DFT results

Within HSE, CsMn(HSO4)(SO4)·2H2O (space group P1) is found to have a calculated minimum vertical gap between the valence and conduction bands of 5.75 eV.